Relaxed structures from a DFT study of these cases:
- a Ga vacancy with added 3 H near the interface of Al2O3 on GaN(0001)
- a Ga vacancy near the interface of Al2O3 on GaN(0001)

They can include metastable forms and reference structures, such as a clean host or a free molecule. Learned potentials proposed many of the starting structures, and made any amorphous part.

A periodic cell (Al52Ga74H7N75O79, charge +5, net moment 1 μB), relaxed in r2SCAN:
287
Lattice="11.4785 0 0 -0.4415 11.47 0 -0.3313 -0.3754 23.6772" pbc="T T T"
N 7.893 5.488 0.049
N 8.767 2.456 0.108
N 2.547 4.004 0.09
N 0.83 10.074 0.051
N 0.365 1.692 0.184
N 10.98 4.787 0.153
N 4.782 6.264 0.162
N 7.013 8.549 0.174
N 6.574 0.181 0.252
N 1.72 7.068 0.264
N 10.08 7.834 0.298
N 3.976 9.378 0.252
N 9.186 10.891 0.261
Ga 5.196 1.49 0.689
Ga 2.185 2.195 0.702
Ga 7.378 3.734 0.676
Ga 4.337 4.474 0.745
Ga 10.498 3.006 0.77
Ga 1.256 5.25 0.808
Ga 9.6 6.006 0.818
Ga 6.582 6.749 0.773
Ga 3.522 7.576 0.817
Ga 0.372 8.347 0.848
Ga 2.599 10.636 0.769
Ga 10.991 11.348 0.772
Ga 8.33 0.74 0.852
Ga 8.725 9.09 0.89
Ga 5.737 9.841 0.865
N 5.202 1.468 2.675
N 2.126 2.225 2.673
N 10.511 2.994 2.722
N 7.407 3.748 2.675
N 4.321 4.512 2.71
N 1.244 5.288 2.75
N 6.543 6.81 2.736
N 2.556 10.649 2.725
N 10.968 11.401 2.729
N 8.303 0.719 2.78
N 9.624 6.045 2.775
N 3.456 7.586 2.759
N 0.367 8.355 2.795
N 8.743 9.116 2.827
N 5.675 9.884 2.794
Ga 3.447 0.971 3.333
Ga 0.367 1.729 3.336
Ga 5.649 3.243 3.325
Ga 2.565 3.999 3.345
Ga 7.842 5.518 3.341
Ga 4.775 6.293 3.344
Ga 6.524 0.219 3.368
Ga 8.737 2.512 3.361
Ga 10.959 4.769 3.363
Ga 1.699 7.063 3.376
Ga 10.07 7.83 3.388
Ga 6.967 8.587 3.396
Ga 3.889 9.38 3.356
Ga 0.809 10.15 3.382
Ga 9.192 10.922 3.372
N 6.512 0.23 5.328
N 3.421 0.988 5.305
N 0.344 1.748 5.31
N 8.732 2.516 5.33
N 5.635 3.268 5.294
N 2.537 4.026 5.313
N 10.943 4.787 5.33
N 7.835 5.553 5.305
N 4.757 6.33 5.307
N 1.675 7.079 5.342
N 3.86 9.4 5.32
N 9.173 10.945 5.34
N 10.055 7.859 5.407
N 6.949 8.63 5.356
N 0.783 10.168 5.362
Ga 11.37 -0.009 5.935
Ga 5.18 1.5 5.933
Ga 7.389 3.777 5.932
Ga 4.307 4.544 5.907
Ga 9.592 6.023 5.896
Ga 6.519 6.829 5.927
Ga 3.447 7.611 5.927
Ga 0.384 8.369 5.897
Ga 8.7 9.179 5.905
Ga 5.616 9.924 5.939
Ga 2.566 10.689 5.931
Ga 8.27 0.741 5.95
Ga 2.101 2.254 5.953
Ga 10.498 3.009 5.954
Ga 1.223 5.294 5.956
N -0.113 0.002 7.94
N 8.263 0.731 7.93
N 5.148 1.51 7.894
N 2.074 2.269 7.934
N 10.486 3.029 7.933
N 7.385 3.802 7.894
N 4.287 4.574 7.861
N 1.189 5.324 7.937
N 9.58 6.074 7.908
N 6.522 6.865 7.884
N 3.419 7.64 7.888
N 8.712 9.195 7.94
N 5.587 9.947 7.907
N 2.525 10.703 7.934
N 0.351 8.393 7.976
Ga 10.026 7.874 8.107
Ga 0.766 10.205 8.356
Ga 6.471 0.265 8.539
Ga 8.704 2.527 8.511
Ga 5.6 3.296 8.478
Ga 2.548 4.053 8.52
Ga 7.806 5.579 8.533
Ga 4.747 6.351 8.469
Ga 1.695 7.09 8.527
Ga 6.905 8.663 8.463
Ga 3.833 9.413 8.534
Ga 3.402 1.021 8.569
Ga 0.326 1.776 8.596
Ga 10.896 4.816 8.552
Ga 9.174 10.986 8.564
N 5.569 3.314 10.411
N 4.764 6.377 10.399
N 6.862 8.716 10.405
N 6.419 0.308 10.512
N 3.345 1.025 10.545
N 8.69 2.538 10.462
N 2.559 4.07 10.488
N 10.844 4.841 10.541
N 7.773 5.578 10.502
N 1.804 7.011 10.49
N 3.758 9.441 10.514
N 0.302 1.796 10.6
N 9.218 11.007 10.562
O 0.757 10.444 10.791
H 1.11 7.635 10.89
N 9.903 7.818 10.942
Ga 7.307 3.767 11.024
Ga 1.193 5.277 11.042
Ga 8.479 9.366 11.05
Ga 10.412 3.04 11.122
Ga 4.333 4.624 11.059
Ga 6.472 6.895 11.06
Ga 3.516 7.626 11.133
H 0.417 9.561 11.082
Ga 5.546 9.99 11.066
Ga 8.181 0.805 11.15
Ga 5.093 1.615 11.177
Ga 2.086 2.345 11.184
N 10.965 8.182 11.277
Ga 2.631 10.773 11.271
Ga 9.426 5.818 11.392
Ga 11.245 0.191 11.469
H 8.277 0.625 12.675
O 7.249 3.405 12.845
O 6.541 7.334 12.828
O 4.688 4.774 12.908
O 0.942 5.196 12.856
O 3.834 7.503 12.936
O 8.668 9.07 12.867
O 5.357 9.97 12.906
O 4.702 1.984 12.957
O 1.757 2.644 12.991
O 10.304 3.061 13.057
O 8.982 6.093 13.164
O 2.575 10.905 13.18
O -0.009 0.151 13.451
H 8.909 9.783 13.489
Al 5.556 3.338 13.746
Al 8.06 7.588 13.724
Al 0.382 3.734 13.795
Al 8.623 2.906 13.887
O 0.254 7.989 13.909
Al 5.284 8.297 13.855
Al 3.971 6.032 13.957
Al 4.22 10.79 13.99
Al 0.824 6.409 14.134
Al 1.634 -0.21 14.282
Al 2.78 2.593 14.445
O 8.614 1.261 14.676
O 2.427 6.093 14.848
Al 10.19 0.413 14.865
O -0.387 5.25 14.908
O 6.914 8.506 14.9
O 4.131 3.62 15.04
Al 9.258 5.7 15.001
O 4.279 9.371 15.023
O 5.241 0.557 15.094
O 5.068 6.787 15.07
O 9.374 7.554 15.113
Al 10.755 8.83 15.085
O 9.407 10.15 15.108
O 6.662 2.89 15.164
O 8.967 3.958 15.205
O 2.321 1.066 15.321
O 1.303 3.309 15.311
Al 6.946 1.094 15.518
O 0.732 10.081 15.471
O 7.483 5.817 15.716
Al 7.93 9.513 15.961
O 10.878 1.292 16.23
Al 6.46 7.198 16.175
Al 7.462 4.071 16.33
O 7.05 10.944 16.341
Al 1.055 1.992 16.596
Al 2.43 6.414 16.596
Al -0.198 4.959 16.691
Al 4.088 9.1 16.724
Al 4.639 0.854 16.766
Al 4.383 3.939 16.784
O 2.566 8.183 16.815
O -0.549 8.576 16.885
Al 1.103 9.211 16.985
O 9.672 5.755 17.149
O 0.821 6.223 17.095
O 6.278 1.413 17.228
O 7.961 8.249 17.187
O 3.819 2.332 17.334
O 5.984 4.4 17.423
Al 9.569 7.536 17.357
O 5.323 7.969 17.373
O -0.027 3.383 17.47
O 3.328 5.189 17.482
O 3.974 10.719 17.496
Al 9.932 2.217 17.64
O 8.621 3.464 17.669
Al 7.302 0.235 17.95
O 8.88 0.867 18.197
O 1.569 1.341 18.199
O 1.577 9.803 18.575
Al 9.073 4.845 18.697
Al 3.321 2.304 19.081
Al 5.125 7.641 19.111
O 9.946 7.55 19.112
O 5.977 10.823 19.195
Al 1.562 -0.071 19.3
O 2.124 3.663 19.336
Al 5.911 4.593 19.265
O 10.59 2.099 19.371
Al 0.315 3.4 19.424
O 10.736 4.93 19.419
Al 2.964 5.288 19.411
O 3.82 8.814 19.412
O 8.654 10.132 19.442
Al 4.172 10.645 19.426
O -0.598 10.91 19.406
O 4.696 5.985 19.475
O 1.739 6.646 19.524
Al 9.886 0.447 19.617
O 3.471 0.57 19.631
O 4.806 3.25 19.693
O 7.608 5.064 19.666
Al 10.2 9.26 19.746
Al 2.05 8.419 19.764
Al -0.104 6.641 19.855
O 6.567 8.068 19.94
Al 7.085 9.69 19.915
O 0.281 8.527 20.355
O 1.683 -0.303 21.185
O 9.279 0.631 21.334
O 6.761 2.094 21.309
O 0.536 3.562 21.317
O 3.075 5.098 21.315
O 4.099 10.632 21.358
O 3.412 2.275 21.535
O 5.851 4.756 21.504
Al 5.266 2.928 21.582
O 9.009 3.83 21.576
O 10.802 6.265 21.558
O 2.253 8.626 21.56
O 9.849 9.2 21.613
Al 3.254 0.453 21.713
Al 7.642 5.088 21.684
O 8.041 6.866 21.716
O 7.141 9.781 21.678
O 4.907 7.626 21.756
Al 8.363 2.123 21.902
Al 2.244 3.624 21.891
Al 6.683 8.041 21.916
Al 0.737 9.562 21.857
Al 10.638 4.486 21.964
Al 4.513 5.883 21.974
Al 3.837 9.027 22.098
Al 8.688 10.495 22.125
Al 9.64 7.467 22.155
H 0.016 1.307 22.839
H 6.27 -0.237 22.908
H 1.387 6.718 22.921
N 5.285 2.865 23.642
N 3.134 0.512 23.669

A periodic cell (Al52Ga74H7N75O79, charge +5, net moment 1 μB), relaxed in r2SCAN:
287
Lattice="11.4785 0 0 -0.4415 11.47 0 -0.3313 -0.3754 23.6772" pbc="T T T"
N 0.819 10.073 0.044
N 8.755 2.457 0.117
N 2.537 4.012 0.094
N 7.876 5.491 0.052
N 0.354 1.696 0.193
N 10.968 4.788 0.167
N 4.765 6.268 0.174
N 6.995 8.552 0.179
N 6.56 0.182 0.265
N 1.705 7.069 0.274
N 10.063 7.839 0.306
N 3.957 9.377 0.252
N 9.176 10.895 0.262
Ga 5.182 1.493 0.702
Ga 2.172 2.201 0.714
Ga 7.367 3.738 0.692
Ga 10.485 3.008 0.79
Ga 4.324 4.479 0.764
Ga 1.242 5.255 0.828
Ga 9.583 6.009 0.831
Ga 6.569 6.755 0.791
Ga 3.503 7.58 0.84
Ga 2.585 10.64 0.778
Ga 10.979 11.35 0.781
Ga 8.319 0.739 0.867
Ga 0.358 8.35 0.856
Ga 8.707 9.098 0.901
Ga 5.717 9.841 0.879
N 5.186 1.476 2.686
N 2.111 2.235 2.684
N 10.495 3.001 2.737
N 7.39 3.757 2.687
N 4.304 4.523 2.725
N 2.543 10.657 2.731
N 10.952 11.406 2.733
N 8.29 0.72 2.793
N 1.225 5.299 2.767
N 9.604 6.05 2.776
N 6.525 6.819 2.753
N 3.434 7.596 2.78
N 0.351 8.365 2.791
N 8.725 9.125 2.826
N 5.656 9.887 2.808
Ga 5.633 3.252 3.341
Ga 6.508 0.223 3.381
Ga 3.43 0.977 3.351
Ga 0.35 1.731 3.351
Ga 8.718 2.515 3.373
Ga 2.546 4.011 3.362
Ga 10.935 4.78 3.383
Ga 7.829 5.528 3.365
Ga 4.756 6.306 3.366
Ga 1.671 7.08 3.401
Ga 10.053 7.839 3.396
Ga 6.959 8.598 3.424
Ga 3.87 9.391 3.382
Ga 0.793 10.156 3.395
Ga 9.18 10.919 3.4
N 6.494 0.236 5.34
N 3.402 0.998 5.322
N 0.326 1.755 5.322
N 8.709 2.518 5.339
N 5.615 3.283 5.309
N 2.516 4.046 5.333
N 10.914 4.801 5.347
N 7.818 5.568 5.327
N 4.729 6.349 5.332
N 1.636 7.104 5.37
N 10.041 7.865 5.368
N 6.947 8.641 5.382
N 3.842 9.415 5.35
N 0.768 10.18 5.354
N 9.164 10.936 5.365
Ga 5.165 1.509 5.943
Ga 7.376 3.789 5.944
Ga 4.289 4.56 5.923
Ga 9.579 6.07 5.936
Ga 6.499 6.845 5.947
Ga 3.408 7.628 5.945
Ga 0.324 8.406 5.946
Ga 11.366 -0.012 5.966
Ga 8.26 0.734 5.959
Ga 2.08 2.268 5.961
Ga 10.474 3.017 5.955
Ga 1.19 5.314 5.96
Ga 8.721 9.153 5.966
Ga 5.608 9.929 5.96
Ga 2.528 10.698 5.968
N -0.116 0.014 7.949
N 8.246 0.727 7.937
N 5.139 1.529 7.904
N 2.056 2.305 7.946
N 10.456 3.028 7.933
N 7.365 3.809 7.909
N 4.267 4.599 7.886
N 9.558 6.091 7.917
N 6.48 6.882 7.909
N 3.359 7.662 7.936
N 5.582 9.951 7.934
N 1.146 5.351 7.973
N 0.31 8.463 7.955
N 8.737 9.165 7.972
N 2.499 10.727 7.959
Ga 8.678 2.52 8.518
Ga 5.585 3.313 8.49
Ga 2.523 4.089 8.516
Ga 10.836 4.806 8.545
Ga 7.783 5.596 8.527
Ga 4.704 6.386 8.486
Ga 1.592 7.155 8.464
Ga 10.053 7.849 8.459
Ga 6.925 8.679 8.482
Ga 3.816 9.447 8.543
Ga 6.457 0.277 8.554
Ga 3.389 1.046 8.562
Ga 0.303 1.785 8.587
Ga 0.75 10.245 8.56
Ga 9.169 10.977 8.554
N 5.554 3.354 10.433
N 4.646 6.461 10.431
N 6.991 8.726 10.429
N 6.405 0.327 10.531
N 3.346 1.095 10.538
N 8.652 2.508 10.471
N 2.51 4.172 10.512
N 7.749 5.622 10.501
N 10.287 7.714 10.537
N 3.77 9.489 10.522
N 9.243 10.971 10.549
N 0.289 1.81 10.587
N 10.772 4.776 10.573
N 1.264 7.198 10.575
O 0.788 10.463 10.631
Ga 1.054 5.307 10.949
Ga 8.798 9.176 10.94
Ga 7.318 3.794 11.029
Ga 4.322 4.671 11.05
Ga 6.44 6.947 11.048
N 0.131 7.934 10.952
Ga 8.203 0.739 11.148
Ga 2.051 2.381 11.144
Ga 10.364 2.987 11.135
Ga 5.621 9.988 11.069
Ga 5.077 1.643 11.191
Ga 3.394 7.741 11.17
H 0.358 8.918 11.167
Ga 2.568 10.817 11.204
Ga 9.462 5.992 11.285
Ga -0.149 0.116 11.36
H 8.291 0.58 12.678
O 7.217 3.366 12.841
O 6.562 7.374 12.826
O 8.925 8.982 12.802
O 4.709 4.792 12.907
O 1.117 5.163 12.916
O 3.875 7.584 12.928
O 5.403 10.018 12.911
O 4.585 2.034 12.99
O 1.754 2.67 12.97
H 2.04 4.87 12.988
O 10.282 2.968 13.071
O 8.984 6.112 13.098
O 2.583 10.902 13.139
H 8.928 9.801 13.317
O 0.026 0.131 13.43
Al 8.121 7.619 13.679
Al 5.555 3.332 13.763
Al 0.33 3.596 13.842
Al 8.582 2.847 13.889
Al 4.125 6.122 13.907
Al 5.36 8.382 13.853
O 0.324 7.881 13.987
Al 4.214 10.806 13.965
Al 1.206 11.231 14.25
Al 2.876 2.521 14.363
Al 0.866 6.361 14.504
O 8.618 1.215 14.692
Al 10.226 0.397 14.832
O 11.034 5.078 14.784
O 2.612 6.024 14.773
Al 9.23 5.659 14.898
O 7 8.557 14.861
O 4.312 9.402 15.021
O 5.244 0.562 15.084
O 4.168 3.575 15.054
O 5.151 6.867 15.068
O 9.415 7.496 15.117
Al 10.787 8.796 15.064
O 9.453 10.138 15.128
O 6.68 2.86 15.158
O 8.928 3.936 15.177
O 2.364 1.032 15.287
O 1.356 3.269 15.294
O 0.762 10.059 15.45
Al 6.952 1.068 15.529
O 7.507 5.811 15.742
Al 7.977 9.549 15.964
O 10.902 1.314 16.194
Al 6.544 7.247 16.178
Al 7.46 4.059 16.33
O 7.043 10.932 16.369
O 0.864 6.249 16.477
Al 2.582 6.418 16.512
Al 1.106 1.965 16.576
Al -0.203 4.91 16.603
Al 4.128 9.116 16.72
Al 4.633 0.849 16.76
Al 4.377 3.902 16.788
O 2.613 8.171 16.805
O -0.511 8.55 16.882
Al 1.133 9.201 16.959
O 6.271 1.407 17.232
O 9.756 5.739 17.154
O 7.984 8.243 17.155
Al 9.59 7.516 17.308
O 3.804 2.312 17.356
O 5.975 4.375 17.419
O 5.359 7.985 17.37
O 0.016 3.398 17.463
O 3.296 5.157 17.474
O 3.973 10.72 17.499
Al 9.956 2.212 17.62
O 8.648 3.468 17.654
Al 7.302 0.242 17.969
O 8.888 0.875 18.187
O 1.56 1.305 18.178
O 1.574 9.787 18.56
Al 9.09 4.844 18.691
Al 3.339 2.299 19.115
O 9.931 7.544 19.085
Al 5.129 7.642 19.104
O 5.967 10.832 19.209
Al 1.556 -0.088 19.291
O 2.126 3.653 19.34
Al 5.913 4.594 19.261
O 10.605 2.099 19.354
Al 0.32 3.404 19.431
O 10.753 4.938 19.417
Al 2.953 5.287 19.4
O 4.683 5.983 19.438
O 1.675 6.634 19.375
O 3.811 8.802 19.397
O 8.637 10.135 19.423
Al 4.163 10.637 19.432
O -0.606 10.899 19.405
Al 9.887 0.45 19.612
O 3.463 0.562 19.638
O 4.812 3.252 19.701
O 7.614 5.062 19.651
Al 2.035 8.405 19.734
Al 10.18 9.252 19.733
Al -0.145 6.652 19.882
O 6.562 8.073 19.942
Al 7.075 9.696 19.925
O 0.266 8.508 20.347
O 1.682 -0.327 21.177
O 9.274 0.635 21.327
O 6.758 2.099 21.314
O 0.528 3.572 21.321
O 3.047 5.129 21.3
O 4.08 10.615 21.36
O 3.397 2.281 21.522
O 5.837 4.769 21.498
O 2.243 8.583 21.536
Al 5.265 2.932 21.596
O 9.001 3.832 21.578
O 10.778 6.266 21.57
O 9.832 9.195 21.601
Al 3.241 0.449 21.718
Al 7.631 5.09 21.698
O 8.025 6.868 21.717
O 7.135 9.785 21.683
O 4.897 7.621 21.751
Al 8.357 2.124 21.914
Al 2.235 3.636 21.898
Al 6.669 8.045 21.926
Al 0.733 9.543 21.855
Al 10.627 4.484 21.985
Al 4.497 5.887 21.992
Al 3.816 9.012 22.101
Al 8.683 10.499 22.129
Al 9.616 7.472 22.17
H 0.003 1.315 22.849
H 6.257 -0.239 22.921
H 1.381 6.715 22.931
N 5.271 2.871 23.646
N 3.121 0.518 23.67

A periodic cell (Al52Ga74H7N75O79, charge +5, net moment 1 μB), relaxed in r2SCAN:
287
Lattice="11.4785 0 0 -0.4415 11.47 0 -0.3313 -0.3754 23.6772" pbc="T T T"
N 7.881 5.484 0.05
N 0.82 10.064 0.042
N 8.759 2.451 0.116
N 2.541 4.002 0.089
N 0.355 1.688 0.189
N 10.97 4.782 0.164
N 4.769 6.259 0.17
N 6.997 8.542 0.18
N 6.563 0.175 0.256
N 1.708 7.061 0.268
N 10.066 7.832 0.31
N 3.957 9.368 0.251
N 9.178 10.883 0.268
Ga 5.186 1.486 0.696
Ga 2.172 2.194 0.712
Ga 7.371 3.731 0.688
Ga 10.489 3.002 0.788
Ga 4.325 4.471 0.759
Ga 1.244 5.247 0.824
Ga 9.588 6.002 0.833
Ga 6.571 6.744 0.791
Ga 3.504 7.57 0.838
Ga 2.586 10.633 0.775
Ga 10.983 11.342 0.782
Ga 8.322 0.733 0.863
Ga 0.362 8.341 0.858
Ga 8.709 9.086 0.905
Ga 5.719 9.835 0.873
N 5.187 1.471 2.676
N 2.113 2.229 2.678
N 10.5 2.998 2.732
N 7.392 3.752 2.679
N 4.306 4.514 2.715
N 6.529 6.809 2.745
N 2.543 10.652 2.723
N 10.957 11.401 2.73
N 8.293 0.717 2.785
N 1.228 5.292 2.758
N 9.61 6.044 2.776
N 3.438 7.588 2.771
N 0.355 8.358 2.788
N 8.729 9.118 2.827
N 5.658 9.882 2.798
Ga 3.431 0.97 3.346
Ga 0.353 1.727 3.348
Ga 5.635 3.247 3.335
Ga 6.511 0.219 3.369
Ga 8.724 2.514 3.366
Ga 2.547 4.007 3.358
Ga 10.942 4.777 3.385
Ga 7.835 5.523 3.361
Ga 4.759 6.297 3.358
Ga 1.675 7.072 3.399
Ga 10.06 7.832 3.399
Ga 6.959 8.589 3.411
Ga 3.87 9.384 3.371
Ga 0.795 10.147 3.397
Ga 9.184 10.917 3.389
N 6.499 0.235 5.323
N 3.402 0.992 5.316
N 0.327 1.754 5.316
N 8.718 2.523 5.329
N 5.618 3.28 5.299
N 2.518 4.044 5.321
N 10.921 4.803 5.346
N 7.828 5.565 5.32
N 4.736 6.338 5.314
N 3.841 9.411 5.331
N 9.167 10.939 5.348
N 1.643 7.098 5.354
N 10.046 7.864 5.372
N 6.945 8.633 5.363
N 0.769 10.17 5.355
Ga 8.265 0.74 5.936
Ga 5.168 1.505 5.927
Ga 2.081 2.27 5.95
Ga 7.379 3.787 5.931
Ga 4.287 4.556 5.917
Ga 9.585 6.067 5.937
Ga 6.501 6.836 5.934
Ga 3.414 7.618 5.935
Ga 8.715 9.158 5.935
Ga 5.608 9.924 5.93
Ga 11.371 -0.014 5.956
Ga 10.482 3.021 5.956
Ga 1.2 5.319 5.975
Ga 0.34 8.388 5.96
Ga 2.53 10.688 5.963
N -0.116 0.015 7.936
N 8.251 0.743 7.91
N 5.144 1.522 7.889
N 2.056 2.303 7.931
N 10.466 3.042 7.939
N 7.369 3.81 7.892
N 4.264 4.588 7.876
N 9.564 6.104 7.933
N 6.493 6.87 7.891
N 3.389 7.65 7.889
N 8.712 9.188 7.937
N 5.587 9.95 7.896
N 1.161 5.355 7.958
N 0.314 8.433 7.962
N 2.499 10.713 7.964
Ga 10.029 7.888 8.388
Ga 6.91 8.668 8.446
Ga 6.471 0.264 8.511
Ga 3.385 1.051 8.523
Ga 8.684 2.531 8.501
Ga 5.587 3.312 8.465
Ga 2.517 4.088 8.528
Ga 10.868 4.829 8.549
Ga 7.788 5.59 8.525
Ga 4.712 6.374 8.481
Ga 3.834 9.415 8.499
Ga 0.731 10.213 8.546
Ga 9.165 10.989 8.517
Ga 0.311 1.784 8.579
Ga 1.644 7.154 8.581
N 5.556 3.325 10.406
N 4.714 6.411 10.419
N 6.919 8.711 10.398
N 6.442 0.296 10.482
N 3.349 1.088 10.527
N 8.665 2.528 10.455
N 2.51 4.123 10.527
N 7.74 5.581 10.498
N 1.652 7.141 10.501
N 3.802 9.445 10.499
O 0.777 10.49 10.543
N 9.228 10.994 10.52
N 0.294 1.811 10.601
N 10.818 4.829 10.581
N 10.084 7.747 10.622
Ga 1.126 5.426 10.927
Ga 8.613 9.287 10.948
Ga 2.552 10.76 10.939
Ga 7.299 3.772 11.023
Ga 4.316 4.642 11.022
Ga 6.444 6.914 11.039
Ga 5.586 9.982 11.047
Ga 8.21 0.771 11.13
Ga 5.127 1.595 11.094
Ga 10.384 3.022 11.095
Ga 3.367 7.651 11.123
Ga 2.05 2.384 11.168
N -0.379 8.106 11.206
Ga -0.141 0.087 11.304
Ga 9.417 5.917 11.32
H 8.288 0.593 12.659
O 7.184 3.33 12.837
O 6.582 7.356 12.814
O 8.838 9.022 12.785
O 4.729 1.802 12.926
O 4.658 4.685 12.916
O 1.111 5.167 12.917
O 3.926 7.548 12.899
O 5.439 10.001 12.907
H 3.531 0.726 13.046
O 10.245 2.997 13.039
H 2.027 4.851 12.955
O 1.753 2.686 13.054
O 8.96 6.1 13.122
O 2.695 11.25 13.241
H 8.98 9.8 13.347
O 0.019 0.175 13.476
Al 5.509 3.222 13.745
Al 8.122 7.625 13.673
Al 0.246 3.675 13.797
Al 5.361 8.335 13.825
Al 8.566 2.856 13.868
Al 4.141 6.086 13.876
O 0.375 7.92 14.041
Al 4.369 10.808 14.028
Al 1.595 -0.124 14.339
Al 0.884 6.377 14.485
Al 2.632 2.697 14.598
O 8.596 1.23 14.69
O 10.993 5.141 14.737
O 2.631 5.992 14.757
Al 10.195 0.412 14.85
Al 9.219 5.67 14.927
O 6.988 8.545 14.866
O 4.321 9.378 15.015
O 4.117 3.502 15.082
O 5.16 6.825 15.059
O 9.414 7.523 15.105
Al 10.798 8.81 15.073
O 9.457 10.143 15.12
O 5.26 0.567 15.168
O 6.636 2.863 15.181
O 8.914 3.93 15.171
O 2.206 1.155 15.407
O 1.157 3.393 15.382
O 0.81 10.092 15.469
Al 6.971 1.091 15.579
O 7.519 5.812 15.776
Al 7.983 9.533 15.96
O 10.83 1.308 16.25
Al 6.54 7.238 16.176
Al 7.45 4.061 16.332
O 7.066 10.93 16.38
Al -0.154 4.847 16.534
O 0.882 6.217 16.456
Al 2.597 6.4 16.495
Al 0.992 1.963 16.684
Al 4.134 9.1 16.722
Al 4.67 0.852 16.847
Al 4.391 3.877 16.82
O 2.623 8.154 16.799
O -0.497 8.558 16.88
Al 1.152 9.192 16.962
O 9.799 5.722 17.122
O 7.999 8.234 17.156
O 6.306 1.407 17.289
Al 9.611 7.502 17.294
O 3.813 2.299 17.414
O 5.978 4.371 17.433
O 5.362 7.971 17.369
O -0.026 3.387 17.523
O 3.297 5.136 17.466
O 3.985 10.699 17.51
Al 9.902 2.218 17.682
O 8.626 3.48 17.662
Al 7.314 0.203 17.998
O 8.872 0.87 18.237
O 1.519 1.313 18.249
O 1.581 9.776 18.565
Al 9.102 4.867 18.677
O 9.937 7.525 19.073
Al 5.131 7.625 19.105
Al 3.347 2.298 19.188
O 5.964 10.793 19.221
Al 1.554 -0.107 19.314
O 2.122 3.655 19.349
Al 5.926 4.595 19.279
O 10.578 2.096 19.402
O 10.742 4.931 19.445
Al 2.949 5.281 19.4
O 4.679 5.97 19.433
O 1.674 6.623 19.372
O 3.81 8.779 19.398
O 8.636 10.115 19.416
Al 4.163 10.608 19.449
O -0.608 10.881 19.417
Al 0.308 3.394 19.46
Al 9.89 0.434 19.64
O 3.471 0.536 19.633
O 7.627 5.072 19.648
O 4.832 3.248 19.721
Al 2.034 8.389 19.737
Al 10.177 9.234 19.731
Al -0.144 6.639 19.885
O 6.567 8.043 19.942
Al 7.082 9.663 19.93
O 0.265 8.495 20.344
O 1.242 11.125 21.183
O 9.273 0.613 21.345
O 6.766 2.084 21.311
O 0.527 3.564 21.333
O 3.052 5.121 21.3
O 4.079 10.597 21.365
O 3.379 2.266 21.481
O 5.849 4.769 21.491
O 2.241 8.567 21.536
Al 5.283 2.927 21.598
O 9.001 3.824 21.583
O 10.787 6.265 21.578
O 9.834 9.184 21.6
Al 3.241 0.431 21.723
Al 7.643 5.087 21.701
O 8.034 6.862 21.72
O 4.899 7.61 21.749
O 7.139 9.763 21.684
Al 8.364 2.115 21.916
Al 2.234 3.632 21.898
Al 6.671 8.027 21.935
Al 0.729 9.525 21.857
Al 10.625 4.482 21.985
Al 4.501 5.877 21.993
Al 3.814 8.994 22.105
Al 8.682 10.48 22.141
Al 9.622 7.464 22.179
H 0.003 1.306 22.844
H 6.261 -0.244 22.913
H 1.381 6.709 22.925
N 5.271 2.864 23.632
N 3.124 0.513 23.664
